DFT results

## interstitial O in non-crystalline In-Ga oxide of metal ratio In:Ga = 2:1, at a site where it rests at charge 0 as a peroxide ion, with O bonded to Ga at 2.03 Å, In at 2.17 Å, In at 2.58 Å, and O bonded to Ga at 2.13 Å, In at 2.23 Å, Fermi level at the conduction band minimum, against ½O2
HSE06 results
remark: a learned potential made the glass; not checked against measurements, and a related check on crystals missed; a single hole may be bound too weakly; one site in one model
defect formation energy E^f[X^q] for q = -1: 0.97 eV

## adsorbed Ru(CO)<sub>2</sub> on Ru(10-11)
rev-vdW-DF2 results
remark: this method missed its lab check
ΔE<sub>f</sub> [Ru(s), CH<sub>4</sub>(g), H<sub>2</sub>O(g), H<sub>2</sub>(g) reference]: 2.07 eV

## HfNCl<sub>2</sub> on the mixed hafnium/nitrogen-terminated HfN (100) surface
RPBE//rev-vdW-DF2 results
remark: the same calculation in rev-vdW-DF2 missed its lab check; the program warned about an electronic state
ΔE<sub>f</sub> [Hf(s), HCl(g), NH<sub>3</sub>(g), H<sub>2</sub>(g) reference]: -4.29 eV

## NCCN adsorbed on Mo(110)
r2SCAN+rVV10//rev-vdW-DF2 results
remark: the same calculation in rev-vdW-DF2 missed its lab check
formation energy (gas-phase references: NH<sub>3</sub>, CH<sub>4</sub>, H<sub>2</sub>): 2.25 eV